When Ni₄Si₃V (P4/mmm, tetragonal) is calculated with PBEsol, the density of states within about 0.4 eV of the Fermi level is 0.705 states/eV per atom.
We ran OFR2 on neutral interstitial magnesium in D019 Mg₃Y (calculated in a cell of 24 atoms) and found that its density of states within about 0.4 eV of the Fermi level is 0.649 states/eV per atom.
When gallium substituting for silicon in Bi₃S₆Si (Cmc2₁, orthorhombic) (substitution level 1/4) is calculated with HSE06, the density of states within about 0.4 eV of the Fermi level is 0.270 states/eV per atom.
We ran r²SCAN on antimony substituting for tin (5-fold site) in Rh₂Sn₂Sr (Cmme, orthorhombic) (substitution level 1/12) and found that its density of states within about 0.4 eV of the Fermi level is 0.575 states/eV per atom.